Computed values

AMSET (r2SCAN's bands fitted to HSE06's, with spin-orbit coupling) run on monoclinic BBe2CuS4 (Pc), temperature: 300, bands: hse06, carriers: holes, doping: 19 finished: p-type Seebeck coefficient S (10¹⁹ cm⁻³, 300 K, AMSET) = 287 μV K⁻¹, peak thermoelectric power factor (PF) for holes calculated with AMSET at 300 K = 8.6 μW/(cm K²), p-type zT_max at 300 K for an assumed κ_lat = 0.23
r²SCAN run on tetragonal BaNiSbSn2 (I4mm) finished: crystallographic density Dx = 7.11 g/cm3, formation energy with respect to competing phases = 45 meV atom⁻¹, cohesive energy (E_coh) = 3.66 eV atom⁻¹, total DOS at the Fermi energy = 0.22 per eV per atom
r2SCAN+rVV10 run on triclinic Al2AsSe6Tl (P1) finished: magnetic moment = 0.00 μB/atom
r²SCAN run on Er3TlB (Pm-3m) finished: volume per atom = 24.4 Å3/atom
r²SCAN run on Zn(SeCN)2 (I-4) finished: magnetic moment = 0.00 μB/atom
HSE06 run on orthorhombic CuKLa2S3Te (Cmcm) finished: calculated E_gap = 2.30 eV
TASK run on cubic CaF6Hg2Ti (Fm-3m) finished: calculated smallest vertical gap minus fundamental gap at the TASK level = 0.12 eV
r2SCAN+rVV10, from the Fermi surface run on tetragonal Ag5KSe (P4/nmm) finished: mean free-carrier plasma frequency ωpl = 3.71 eV
r2SCAN+rVV10 run on kesterite CZTS finished: magnetic moment = 0.00 μB/atom
r2SCAN+rVV10 run on triclinic Mo2O7Tl2 (P-1) finished: ΔEf = -1.86 eV atom⁻¹
r2SCAN, for the best-conducting or the mean polarisation run on orthorhombic MgRhSi (Pnma) finished: lowest plasmon resonance energy (max-conductivity or avg. polarization) = 18.59 eV
r2SCAN+rVV10 run on orthorhombic Cl3RbSr (Pnma) finished: lowest optical phonon frequency = 26 1/cm, frequency of the highest phonon mode = 262 1/cm